Relaxed structures from a DFT study of the C vacancy at the C core of the Frank partial of vacancy type in SiC (P63mc)

They can include metastable forms and reference structures, such as a clean host or a free molecule. Learned potentials proposed many of the starting structures, and made any amorphous part.

The defect in the dipole's cell (C359Si360), relaxed in r2SCAN:
719
Lattice="15.9459 -19.0004 0.0069 16.0182 19.0004 0.1043 0 0 12.3107" pbc="T T T"
Si 17.701 -13.539 0.034
C 17.714 -11.622 0.042
Si 15.939 -10.965 0.03
C 15.94 -9.072 0.036
Si 12.561 -3.353 0.044
Si 3.581 0.326 0.022
C 3.579 2.264 0.024
Si 21.261 -10.86 0.06
C 21.256 -8.977 0.06
Si 19.476 -8.421 0.054
Si 24.803 -8.032 0.065
C 19.487 -6.536 0.064
Si 15.99 -5.93 0.05
Si 21.242 -5.856 0.071
C 16.042 -4.061 0.068
C 21.259 -3.992 0.084
Si 17.802 -3.435 0.084
C 17.875 -1.562 0.113
C 12.687 -1.522 0.07
Si 10.97 -0.89 0.068
Si 16.134 -0.937 0.101
Si 21.358 -0.911 0.133
C 10.995 0.9 0.095
C 16.108 0.929 0.126
Si 9.163 1.001 0.086
Si 14.367 1.544 0.107
C 8.955 2.869 0.082
Si 5.379 2.977 0.056
C 14.276 3.404 0.097
C 19.481 3.421 0.128
Si 10.712 3.739 0.087
Si 21.238 3.986 0.133
Si 16.018 4.054 0.107
C 5.362 4.925 0.052
C 10.678 5.601 0.079
Si 7.108 5.769 0.067
C 21.267 5.845 0.104
C 16 5.928 0.097
Si 12.45 6.372 0.086
Si 17.763 6.571 0.102
C 7.124 7.673 0.063
C 12.467 8.252 0.08
C 17.767 8.464 0.091
Si 10.66 8.686 0.072
Si 15.991 9.08 0.086
C 10.667 10.567 0.064
Si 7.24 -2.553 0.153
Si 19.529 1.551 0.184
C 21.265 0.917 0.278
C 25.258 0.46 1.358
C 16.769 -16.743 1.538
C 13.227 -14.042 1.532
C 9.729 -11.116 1.531
C 7.95 -8.415 1.517
Si 11.522 -8.17 1.539
C 11.538 -6.291 1.539
C 6.18 -5.707 1.52
Si 8.015 -5.353 1.516
C 8.081 -3.531 1.515
C 2.632 -2.895 1.516
Si 4.458 -2.292 1.535
Si 24.229 -1.102 1.54
C 7.432 -0.937 1.527
Si 0.771 0.331 1.51
Si 27.182 0.528 1.506
C 18.605 -14.178 1.573
Si 15.024 -13.486 1.551
Si 20.386 -13.471 1.589
C 15.041 -11.569 1.564
C 20.393 -11.553 1.595
Si 18.601 -10.976 1.584
Si 13.285 -10.831 1.551
C 18.6 -9.081 1.589
C 13.274 -8.942 1.557
C 23.929 -8.737 1.604
Si 16.832 -8.451 1.579
Si 22.123 -8.291 1.602
C 16.852 -6.564 1.589
C 22.124 -6.426 1.608
Si 18.616 -5.93 1.603
Si 13.352 -5.846 1.567
Si 23.872 -5.703 1.602
C 18.654 -4.059 1.62
C 13.416 -3.996 1.583
C 23.849 -3.884 1.598
Si 15.193 -3.423 1.606
Si 20.402 -3.399 1.629
Si 9.867 -3.098 1.567
Si 25.503 -2.972 1.598
C 29.115 -2.933 1.589
C 15.277 -1.558 1.631
C 10.018 -1.254 1.622
Si 13.546 -0.929 1.619
C 4.407 -0.337 1.586
C 30.883 -0.303 1.592
C 8.782 -0.237 1.617
C 13.535 0.915 1.641
Si 11.784 1.482 1.635
C 6.298 2.373 1.594
C 27.358 2.516 1.59
Si 2.646 2.899 1.556
Si 29.179 3.024 1.615
Si 8.011 3.318 1.615
C 11.655 3.303 1.627
C 16.882 3.437 1.649
Si 23.868 3.793 1.582
Si 13.39 3.98 1.633
C 8.017 5.228 1.61
C 23.925 5.637 1.598
C 13.36 5.833 1.627
C 18.631 5.93 1.644
Si 25.747 5.991 1.619
Si 9.767 6.099 1.615
Si 15.116 6.533 1.633
Si 20.407 6.504 1.641
C 9.796 7.984 1.611
Si 7.982 8.386 1.602
C 15.121 8.421 1.626
C 20.415 8.386 1.63
Si 23.991 8.703 1.621
Si 13.329 8.941 1.618
Si 18.655 9.078 1.629
C 13.323 10.841 1.609
C 18.648 10.978 1.622
Si 11.516 11.302 1.602
Si 22.203 11.392 1.626
Si 16.865 11.636 1.616
C 11.503 13.217 1.595
C 16.852 13.558 1.609
Si 13.226 14.09 1.595
Si 18.652 14.179 1.618
Si 14.978 16.757 1.594
C 20.492 -1.54 1.664
Si 18.732 -0.935 1.658
C 18.684 0.928 1.709
Si 16.945 1.561 1.669
C 22.082 3.357 1.678
Si 18.63 4.054 1.662
Si 6.145 0.388 1.949
Si 22.159 1.513 1.858
Si 24.473 1.271 2.842
Si 7.248 -2.584 2.929
C 5.375 -2.998 3.048
C 14.032 -16.692 3.051
Si 15.861 -16.092 3.076
C 15.905 -14.167 3.091
Si 17.701 -13.54 3.11
Si 12.377 -13.307 3.071
C 17.714 -11.623 3.119
C 12.385 -11.397 3.087
Si 15.94 -10.966 3.107
Si 21.26 -10.862 3.137
Si 10.639 -10.592 3.073
C 15.941 -9.072 3.114
C 21.256 -8.978 3.138
C 10.616 -8.711 3.077
Si 14.184 -8.374 3.1
Si 19.475 -8.421 3.132
Si 24.804 -8.033 3.143
Si 8.864 -7.908 3.064
C 14.209 -6.498 3.108
C 19.487 -6.536 3.142
C 24.806 -6.163 3.141
C 8.873 -6.039 3.056
Si 15.99 -5.931 3.127
Si 21.241 -5.856 3.148
Si 10.688 -5.624 3.085
Si 26.529 -5.264 3.14
Si 5.337 -4.954 3.056
C 16.042 -4.061 3.144
C 10.758 -3.765 3.103
Si 12.579 -3.366 3.129
Si 22.995 -3.311 3.135
C 26.498 -3.335 3.136
Si 28.163 -2.333 3.122
C 23.156 -1.415 3.109
C 1.661 -0.317 3.064
C 28.057 -0.272 3.072
Si 3.468 0.318 3.098
Si 29.953 0.356 3.125
C 3.554 2.265 3.102
Si 5.355 3.004 3.123
C 24.688 3.088 3.103
Si 26.536 3.317 3.135
C 5.353 4.934 3.126
Si 7.106 5.767 3.142
Si 23.067 6.318 3.148
C 7.123 7.671 3.14
Si 10.659 8.684 3.149
C 10.667 10.566 3.141
Si 14.18 11.553 3.147
C 14.154 13.494 3.137
Si 15.937 14.189 3.145
C 15.902 16.117 3.14
C 21.258 -3.992 3.162
Si 17.802 -3.435 3.161
C 17.875 -1.563 3.188
C 12.718 -1.537 3.164
Si 11.012 -0.917 3.161
Si 16.134 -0.938 3.175
Si 21.357 -0.911 3.211
Si 9.159 0.945 3.177
C 10.988 0.877 3.175
C 16.109 0.927 3.199
Si 14.369 1.541 3.179
C 8.949 2.827 3.154
C 14.278 3.402 3.172
C 19.481 3.42 3.205
Si 10.708 3.728 3.16
Si 21.238 3.986 3.211
Si 16.018 4.053 3.184
C 26.595 5.237 3.157
C 10.673 5.593 3.156
C 21.266 5.845 3.182
C 16 5.927 3.175
Si 12.447 6.369 3.163
Si 17.763 6.57 3.18
C 12.465 8.249 3.157
C 23.072 8.187 3.159
C 17.767 8.463 3.17
Si 21.319 8.945 3.168
Si 15.991 9.078 3.164
C 21.307 10.832 3.166
C 15.979 10.982 3.155
Si 19.546 11.587 3.162
C 19.544 13.509 3.157
Si 17.722 16.754 3.156
Si 19.528 1.551 3.261
C 21.265 0.917 3.355
Si 6.134 0.431 4.381
C 25.258 0.46 4.436
C 8.058 -3.42 4.519
C 16.765 -16.743 4.621
C 13.228 -14.043 4.61
Si 15.025 -13.487 4.629
C 15.042 -11.571 4.642
C 9.729 -11.116 4.61
Si 13.287 -10.833 4.63
C 13.277 -8.944 4.636
C 7.947 -8.424 4.599
Si 11.527 -8.176 4.621
C 11.548 -6.301 4.626
Si 13.358 -5.851 4.649
C 6.187 -5.693 4.592
Si 8.009 -5.291 4.566
Si 9.863 -3.089 4.634
C 2.639 -2.891 4.584
Si 4.477 -2.285 4.589
Si 24.229 -1.102 4.618
C 4.393 -0.329 4.631
Si 0.76 0.331 4.604
Si 27.183 0.528 4.585
Si 2.64 2.901 4.639
C 18.603 -14.177 4.653
Si 20.384 -13.472 4.672
C 20.393 -11.554 4.673
Si 18.6 -10.977 4.662
C 18.599 -9.081 4.667
C 23.928 -8.737 4.681
Si 16.831 -8.451 4.658
Si 22.122 -8.291 4.679
C 16.85 -6.563 4.668
C 22.124 -6.426 4.686
Si 18.615 -5.93 4.681
Si 23.872 -5.703 4.679
C 18.652 -4.058 4.698
C 13.427 -4.003 4.668
C 23.849 -3.884 4.676
Si 15.2 -3.425 4.687
Si 20.401 -3.399 4.706
Si 25.503 -2.972 4.676
C 29.113 -2.933 4.669
C 15.293 -1.56 4.712
C 20.49 -1.54 4.742
C 10.018 -1.25 4.712
Si 13.568 -0.931 4.702
Si 18.73 -0.936 4.736
C 30.877 -0.304 4.679
C 13.545 0.914 4.714
Si 11.798 1.484 4.704
Si 16.945 1.559 4.745
C 6.283 2.4 4.673
C 27.359 2.516 4.668
Si 29.18 3.024 4.694
Si 8.007 3.311 4.684
C 11.657 3.302 4.698
C 16.883 3.436 4.726
Si 23.868 3.794 4.66
Si 13.393 3.98 4.708
Si 18.63 4.054 4.739
C 8.018 5.222 4.683
C 23.925 5.637 4.677
C 13.36 5.833 4.703
C 18.631 5.929 4.722
Si 25.747 5.99 4.697
Si 9.767 6.098 4.691
Si 15.117 6.533 4.711
Si 20.407 6.503 4.719
C 9.795 7.982 4.688
Si 7.981 8.387 4.678
C 15.121 8.421 4.704
C 20.414 8.384 4.71
Si 23.989 8.698 4.702
Si 13.328 8.94 4.696
Si 18.656 9.078 4.708
C 13.323 10.841 4.687
C 18.648 10.978 4.702
Si 11.516 11.301 4.68
Si 22.209 11.399 4.703
Si 16.865 11.636 4.694
C 11.502 13.216 4.673
C 16.853 13.559 4.686
Si 13.225 14.089 4.673
Si 18.654 14.182 4.692
Si 14.973 16.756 4.676
C 8.78 -0.244 4.77
C 18.684 0.928 4.786
C 22.081 3.357 4.755
Si 22.158 1.513 4.935
C 7.435 -0.768 5.001
Si 24.473 1.271 5.919
Si 7.24 -2.482 5.968
C 14.031 -16.691 6.131
Si 12.376 -13.305 6.149
Si 8.86 -7.891 6.134
C 8.866 -6.013 6.116
Si 5.346 -4.933 6.125
C 5.385 -2.969 6.112
C 1.698 -0.31 6.147
Si 15.861 -16.091 6.158
C 15.905 -14.166 6.171
Si 17.7 -13.539 6.19
C 17.714 -11.622 6.198
C 12.384 -11.395 6.165
Si 15.939 -10.965 6.186
Si 21.26 -10.86 6.213
Si 10.638 -10.589 6.152
C 15.94 -9.072 6.193
C 21.255 -8.977 6.215
C 10.612 -8.705 6.157
Si 14.184 -8.374 6.181
Si 19.475 -8.421 6.21
Si 24.803 -8.032 6.22
C 14.209 -6.498 6.192
C 19.486 -6.535 6.219
C 24.806 -6.162 6.218
Si 15.99 -5.931 6.209
Si 21.241 -5.856 6.226
Si 10.686 -5.616 6.16
Si 26.529 -5.264 6.218
C 16.042 -4.061 6.228
C 21.258 -3.992 6.239
C 10.756 -3.76 6.173
Si 12.58 -3.364 6.205
Si 17.802 -3.435 6.241
Si 22.995 -3.311 6.213
C 26.498 -3.335 6.214
Si 28.163 -2.332 6.202
C 12.732 -1.536 6.24
C 23.156 -1.415 6.186
Si 11.034 -0.907 6.234
C 28.056 -0.272 6.152
Si 3.535 0.334 6.175
Si 29.951 0.356 6.207
C 3.563 2.269 6.182
C 8.958 2.846 6.23
Si 5.362 2.983 6.203
C 24.688 3.088 6.18
Si 26.536 3.318 6.213
C 14.279 3.403 6.249
Si 10.718 3.737 6.235
C 5.355 4.928 6.206
C 26.595 5.237 6.235
C 10.677 5.598 6.231
Si 7.103 5.769 6.215
Si 23.067 6.319 6.228
Si 12.45 6.371 6.24
C 7.122 7.673 6.214
C 23.072 8.189 6.241
C 12.466 8.251 6.235
C 17.767 8.464 6.248
Si 10.66 8.685 6.226
Si 21.32 8.949 6.246
Si 15.991 9.08 6.242
C 10.667 10.567 6.219
C 21.309 10.838 6.242
C 15.98 10.984 6.233
Si 14.181 11.554 6.225
Si 19.55 11.594 6.238
C 14.156 13.496 6.215
C 19.552 13.519 6.231
Si 15.94 14.192 6.222
C 15.911 16.122 6.217
Si 17.737 16.762 6.23
C 17.876 -1.563 6.27
Si 16.136 -0.939 6.259
Si 21.357 -0.911 6.288
C 11.033 0.89 6.251
C 16.111 0.927 6.278
Si 9.225 0.994 6.284
Si 14.373 1.542 6.257
Si 19.528 1.551 6.339
C 19.48 3.42 6.283
Si 21.238 3.986 6.289
Si 16.019 4.053 6.261
C 21.267 5.845 6.26
C 16.001 5.927 6.252
Si 17.763 6.571 6.257
C 21.265 0.917 6.433
C 25.258 0.46 7.514
Si 8.008 -5.285 7.633
C 8.066 -3.431 7.554
C 16.771 -16.742 7.701
C 18.606 -14.176 7.732
C 13.227 -14.041 7.689
Si 15.024 -13.485 7.708
Si 20.384 -13.466 7.744
C 15.04 -11.569 7.721
C 9.728 -11.113 7.688
Si 18.6 -10.975 7.74
Si 13.284 -10.83 7.708
C 18.599 -9.08 7.745
C 13.272 -8.941 7.715
Si 16.832 -8.45 7.736
C 7.951 -8.404 7.678
Si 11.52 -8.167 7.701
C 16.852 -6.564 7.747
C 11.535 -6.288 7.709
Si 13.351 -5.846 7.731
C 6.185 -5.684 7.666
Si 9.864 -3.075 7.697
C 2.651 -2.882 7.661
C 29.118 -2.931 7.747
Si 4.488 -2.274 7.659
Si 24.229 -1.102 7.696
C 4.442 -0.314 7.724
Si 0.779 0.333 7.68
Si 27.182 0.528 7.663
C 6.302 2.411 7.746
C 27.358 2.516 7.746
Si 2.646 2.901 7.718
Si 23.868 3.794 7.738
C 20.393 -11.55 7.75
C 23.928 -8.736 7.758
Si 22.122 -8.291 7.757
C 22.124 -6.425 7.763
Si 18.616 -5.93 7.759
Si 23.872 -5.703 7.757
C 18.654 -4.059 7.777
C 13.414 -3.996 7.753
C 23.848 -3.884 7.753
Si 15.194 -3.424 7.769
Si 20.402 -3.399 7.785
Si 25.502 -2.972 7.754
C 15.285 -1.559 7.797
C 20.492 -1.54 7.82
C 10.037 -1.234 7.769
Si 13.558 -0.928 7.789
Si 18.732 -0.935 7.815
C 30.888 -0.302 7.757
C 8.823 -0.205 7.791
C 13.557 0.916 7.797
Si 11.818 1.494 7.788
Si 16.945 1.56 7.825
Si 29.179 3.025 7.773
Si 8.018 3.34 7.76
C 11.664 3.311 7.774
C 16.882 3.437 7.804
C 22.082 3.357 7.833
Si 13.398 3.985 7.785
Si 18.63 4.054 7.817
C 8.017 5.24 7.755
C 23.926 5.637 7.755
C 13.363 5.837 7.781
C 18.632 5.93 7.799
Si 25.747 5.993 7.775
Si 9.77 6.104 7.767
Si 15.119 6.535 7.788
Si 20.408 6.506 7.797
C 9.796 7.987 7.764
Si 7.982 8.389 7.755
C 15.122 8.423 7.781
C 20.414 8.388 7.787
Si 23.991 8.709 7.781
Si 13.329 8.942 7.773
Si 18.656 9.081 7.785
C 13.324 10.843 7.764
C 18.65 10.982 7.778
Si 11.516 11.303 7.757
Si 22.208 11.408 7.778
Si 16.867 11.64 7.771
C 11.504 13.218 7.751
C 16.858 13.564 7.763
Si 13.227 14.091 7.751
Si 18.661 14.188 7.768
Si 14.982 16.758 7.754
C 7.484 -0.775 7.936
C 18.684 0.928 7.865
Si 22.158 1.513 8.013
Si 6.143 0.48 8.118
Si 7.247 -2.544 8.982
Si 24.473 1.271 8.997
C 14.033 -16.69 9.208
Si 15.863 -16.09 9.235
C 15.906 -14.165 9.248
Si 12.375 -13.303 9.227
C 12.381 -11.392 9.243
Si 10.634 -10.583 9.23
C 10.604 -8.695 9.235
Si 8.852 -7.866 9.22
C 8.844 -5.968 9.212
Si 10.672 -5.592 9.246
Si 5.344 -4.936 9.201
C 5.395 -2.97 9.181
C 1.709 -0.31 9.232
C 28.058 -0.271 9.229
Si 17.702 -13.539 9.268
C 17.714 -11.622 9.276
Si 15.939 -10.964 9.263
Si 21.26 -10.859 9.292
C 15.94 -9.071 9.27
C 21.255 -8.976 9.293
Si 14.183 -8.373 9.258
Si 19.475 -8.42 9.288
Si 24.803 -8.032 9.298
C 14.209 -6.497 9.268
C 19.487 -6.535 9.297
C 24.806 -6.162 9.296
Si 15.99 -5.93 9.285
Si 21.242 -5.856 9.304
Si 26.529 -5.263 9.296
C 16.042 -4.061 9.305
C 21.258 -3.992 9.317
C 10.724 -3.726 9.265
Si 12.56 -3.351 9.29
Si 17.802 -3.435 9.318
Si 22.995 -3.311 9.29
C 26.499 -3.334 9.292
Si 28.165 -2.331 9.278
C 17.877 -1.563 9.348
C 12.697 -1.522 9.329
C 23.156 -1.415 9.264
Si 10.986 -0.887 9.32
Si 16.137 -0.937 9.338
Si 3.543 0.327 9.269
Si 29.956 0.357 9.283
C 11.028 0.906 9.322
Si 9.217 1.036 9.329
Si 14.374 1.545 9.341
C 3.576 2.272 9.265
C 8.966 2.883 9.293
Si 5.367 3.028 9.284
C 24.688 3.088 9.258
Si 26.535 3.318 9.29
C 14.278 3.405 9.329
Si 10.723 3.748 9.31
Si 16.019 4.055 9.34
C 5.357 4.949 9.283
C 26.595 5.238 9.313
C 10.681 5.606 9.308
Si 7.11 5.779 9.294
C 21.267 5.846 9.337
C 16.001 5.929 9.33
Si 23.067 6.32 9.303
Si 12.452 6.375 9.317
Si 17.763 6.572 9.335
C 7.124 7.678 9.293
C 23.072 8.191 9.315
C 12.467 8.254 9.312
C 17.767 8.465 9.325
Si 10.661 8.687 9.304
Si 21.321 8.953 9.323
Si 15.992 9.081 9.319
C 10.667 10.568 9.296
C 21.31 10.844 9.32
C 15.981 10.986 9.311
Si 14.182 11.556 9.302
Si 19.55 11.595 9.316
C 14.159 13.498 9.293
C 19.552 13.522 9.309
Si 15.945 14.195 9.3
C 15.921 16.125 9.297
Si 17.754 16.762 9.312
Si 21.357 -0.911 9.367
C 16.112 0.928 9.359
Si 19.528 1.551 9.417
C 19.48 3.421 9.361
Si 21.238 3.987 9.366
C 21.264 0.917 9.511
Si 6.368 0.525 10.491
C 25.258 0.46 10.591
Si 7.978 -5.211 10.742
C 7.987 -3.258 10.728
C 2.676 -2.879 10.745
Si 27.182 0.528 10.739
C 16.773 -16.741 10.776
C 18.607 -14.176 10.81
C 13.227 -14.04 10.765
Si 15.023 -13.485 10.785
Si 20.387 -13.468 10.831
C 15.04 -11.568 10.798
C 20.394 -11.552 10.831
C 9.727 -11.113 10.765
Si 18.601 -10.975 10.818
Si 13.284 -10.829 10.785
C 18.6 -9.081 10.822
C 13.272 -8.94 10.791
C 23.929 -8.736 10.837
Si 16.832 -8.451 10.813
C 7.945 -8.41 10.75
Si 22.123 -8.291 10.835
Si 11.522 -8.165 10.775
C 16.852 -6.564 10.823
C 22.124 -6.425 10.841
C 11.537 -6.287 10.778
Si 18.616 -5.93 10.837
Si 13.352 -5.844 10.803
C 6.178 -5.67 10.751
Si 23.872 -5.703 10.835
C 13.415 -3.995 10.823
C 23.849 -3.884 10.831
Si 15.193 -3.422 10.842
Si 9.81 -3.011 10.791
Si 25.503 -2.972 10.831
C 29.118 -2.931 10.823
Si 4.535 -2.28 10.761
C 9.886 -1.153 10.842
Si 24.229 -1.102 10.773
C 4.549 -0.328 10.815
C 30.889 -0.302 10.832
C 8.657 0.058 10.843
Si 0.78 0.333 10.759
C 6.329 2.446 10.829
C 27.358 2.517 10.823
Si 2.65 2.901 10.798
Si 29.179 3.025 10.849
Si 8.037 3.354 10.844
Si 23.868 3.794 10.815
C 8.027 5.248 10.837
C 23.925 5.638 10.832
Si 9.774 6.108 10.847
C 9.798 7.989 10.843
Si 7.983 8.389 10.835
C 13.324 10.843 10.842
Si 11.516 11.303 10.835
Si 16.868 11.64 10.849
C 11.504 13.218 10.828
C 16.861 13.566 10.841
Si 13.228 14.091 10.828
Si 18.667 14.189 10.849
Si 14.982 16.759 10.83
C 18.654 -4.058 10.854
Si 20.402 -3.399 10.862
C 15.284 -1.557 10.869
C 20.492 -1.54 10.898
Si 13.556 -0.923 10.861
Si 18.732 -0.935 10.893
C 13.546 0.921 10.876
C 18.684 0.929 10.943
Si 11.799 1.493 10.872
Si 16.945 1.561 10.904
C 11.656 3.312 10.858
C 16.882 3.437 10.883
C 22.082 3.357 10.911
Si 13.393 3.984 10.866
Si 18.629 4.055 10.895
C 13.361 5.836 10.859
C 18.632 5.93 10.877
Si 25.747 5.993 10.852
Si 15.118 6.535 10.866
Si 20.407 6.505 10.874
C 15.122 8.422 10.858
C 20.414 8.387 10.862
Si 23.989 8.707 10.854
Si 13.329 8.943 10.851
Si 18.656 9.08 10.862
C 18.65 10.982 10.854
Si 22.211 11.412 10.858
Si 22.159 1.513 11.09
Si 24.473 1.271 12.074
C 14.032 -16.691 12.284
Si 15.862 -16.09 12.31
C 15.905 -14.165 12.324
Si 12.375 -13.304 12.304
C 12.382 -11.394 12.32
Si 10.636 -10.587 12.306
C 10.608 -8.702 12.308
Si 14.184 -8.373 12.334
Si 8.856 -7.884 12.283
C 14.209 -6.497 12.342
C 8.854 -5.998 12.267
Si 10.675 -5.6 12.307
Si 5.339 -4.947 12.299
C 10.729 -3.733 12.317
C 5.382 -2.987 12.32
C 23.156 -1.415 12.342
C 1.723 -0.31 12.29
C 28.056 -0.271 12.304
C 24.688 3.088 12.335
C 24.806 -6.162 12.374
Si 26.529 -5.264 12.373
Si 22.996 -3.311 12.368
C 26.498 -3.335 12.369
Si 28.164 -2.332 12.355
Si 29.952 0.357 12.357
Si 26.536 3.318 12.367
C 26.595 5.238 12.389
Si 23.067 6.319 12.381
C 23.072 8.189 12.391
Si 21.32 8.949 12.398
C 21.308 10.838 12.394
C 15.98 10.984 12.387
Si 14.181 11.555 12.38
Si 19.548 11.59 12.394
C 14.158 13.497 12.37
C 19.547 13.515 12.392
Si 15.943 14.194 12.377
C 15.918 16.124 12.371
Si 17.749 16.763 12.384
